Q: What does r2SCAN molecular dynamics give for the recoil ejection of AlF2 from the surface of restructured form of amorphous Al₂O₃ with F (kick along the outward normal to the group AlF2 as a whole with ligands that it shared with its neighbours, which has 4 Al-O and 2 F-Al bonds to the surface and whose Al lies 2.99 Å below the highest atom, 1.11 nm² cell at 0 K) (remark: not checked against measurements; a learned potential made the glass)?
A: The residual outward E_trans of escaped AlF₂ (est., E_recoil = 22.45 eV) is 3.26 eV and the residual outward E_trans of escaped AlF₂ (est., E_recoil = 23.28 eV) is 5.25 eV.